Simulation summary

Task: estimate the r²SCAN result for KSbO3 in R-3.
Answer: calculated widest gap near the Fermi level 3.601 eV and calculated gap between filled and empty levels 3.601 eV

Task: estimate the GGA-PBEsol result for Mg on the Li site (site 1 of 2) in Li₂AgF₄ in C2/c (25% Mg substitution) (remark: doubtful: the average over energy may be far from the value at the Fermi level itself, and can even change the other way).
Answer: density of states within about 0.4 eV of the Fermi level 0.303 states/eV per atom

Task: estimate the LDA result for the CuAsN₂(110) surface in I-42d (6.4 Å thick film).
Answer: mean distance to the nearest neighbour 1.820 Å, distance between the film's outermost nuclei 5.225 Å and shortest distance between two atoms 1.786 Å

Q: What does GGA-PBEsol give for the (100) surface of LaNi2Ge2 in I4/mmm (8.3 Å film)?
A: The density of states within about 0.2 eV of the Fermi level is 0.625 states/eV per atom.

Q: What does GGA-PBEsol give for the cubic trisodium bismuthide(110) surface (16.1 Å thick film)?
A: The mean distance to the nearest neighbour is 3.198 Å, the distance between the film's outermost nuclei is 14.21 Å and the shortest distance between two atoms is 3.143 Å.

Q: What does LDA give for the (100) surface of Ni2AlBi in Pmn21 (3.9 Å film)?
A: The work function is 4.44 eV.

Q: What does HSE give for the ordered In₀.₆Ga₀.₄P₀.₄As₀.₆(11-20) surface in R3m (8.2 Å thick film)?
A: The calculated band gap is 1.81 eV.

Task: estimate the GGA-PBE result for MoAl₅ in R-3c.
Answer: density of states within about 0.4 eV of the Fermi level 0.249 states/eV per atom

Task: estimate the WC result for a film, in (100) orientation, of titanium monosilicide (TiSi) (ca. 10 Å thick, outermost silicon exchanged for copper).
Answer: magnetic moment 0.13 μB per atom

Q: What does GGA-PBEsol give for a neutral Ge-site vacancy (site 4 of 5) in ordered Sn₀.₅Ge₂.₅N₄ in Pm (28-atom cell, chemical potentials of the pure elements)?
A: The formation energy is 9.26 eV.

Q: What does r²SCAN give for WMo₂ in Fmmm?
A: The volume is 15.8 Å³ per atom.

Q: What does PBE+D3(BJ) give for NbW2MoSe8 in Pmm2 (remark: doubtful)?
A: The density of states within about 0.4 eV of the Fermi level is 0.283 states/eV per atom.

Task: estimate the HSE result for a (11-20) film of MgZnSe2 (about 8 Å thick ({110} on the underlying cubic axes), with O for the outermost Se).
Answer: calculated band gap 2.74 eV

Q: What does AM05 give for ordered Ga₀.₅In₀.₅As₀.₅Sb₀.₅ in P3m1 (remark: doubtful: it includes the strain energy of another functional's geometry)?
A: The formation energy is -0.17 eV per atom.

Task: estimate the GGA-PBE result for ordered Mg₀.₅Cd₀.₅O in P4/mmm.
Answer: density 5.825 g/cm³, mean distance to the nearest neighbour 2.290 Å, mean distance from Cd to its 6 nearest neighbours 2.291 Å and mean distance from Mg to its 6 nearest neighbours 2.291 Å

Task: estimate the GGA-PBEsol result for YAl₃P₂N₂ in Cm.
Answer: electron effective mass 0.37 electron masses